Simulation summary

crystal & system & method & remark & relative enthalpy at 298 K (vs. separated reactants) [kJ/mol] \\
\hline
reactant complex of the gas-phase reaction Si(CH3)3(NHSi(CH3)3) + Si(OH)(OSiH3)3 → Si(CH3)3(OSi(OSiH3)3) + Si(CH3)3(NH2) & singlet; second reactant: a molecular model of a lone silanol; surface modeled: silica & ωB97M-V//ωB97X-D3(BJ) & not checked against measurements & -42.9 \\